We ran PET-OMat-S (machine-learned potential) on MnAu9Cu2 in P4/mmm, tetragonal (remark: without LO-TO splitting) and found that its maximum zone-center phonon frequency (no LO-TO splitting) is 155 cm-1. We ran PET-OMat-S (machine-learned potential) on La3LuRu4Sn2 in Amm2, orthorhombic (remark: without LO-TO splitting) and found that its maximum zone-center phonon frequency (no LO-TO splitting) is 192 cm-1.